Calculated properties

HSE06-D3(BJ)//r2SCAN+rVV10 gives the etch step (*Si)GeH2(OH) + HF(g) + H2O(g) → *SiH + GeH2F(OH)(g) + H2O(g) (HF breaking the last Ge-Si back bond, with H2O as the proton's relay) on H/Si(111) at a coverage of one H on every top-layer Si atom (1.15 nm² cell) (remark: its k-points omit Γ, so the gap may be too wide; the reference surface relaxed to a lower form) a calculated gap of the thin slab with its surface states (before the step) of 1.86 eV, a highest occupied level of the slab (before the step, relative to vacuum) of -5.56 eV, a lowest unoccupied level of the slab (before the step, relative to vacuum) of -3.71 eV, a calculated gap of the thin slab with its surface states (after the step, with any gaseous product gone) of 1.85 eV, a highest occupied level of the slab (after the step, with any gaseous product gone, relative to vacuum) of -5.27 eV and a lowest unoccupied level of the slab (after the step, with any gaseous product gone, relative to vacuum) of -3.42 eV.